{"formula": "GeSi₂O₆", "sg": "C222, orthorhombic", "case": "uniaxial strain ε = +1% along [100]", "xc": "PBE", "remark": "doubtful", "shortest Ge–neighbor distance in the first coordination shell [Å]": 1.760, "longest Ge–X distance (X = first-shell neighbor) [Å]": 1.760}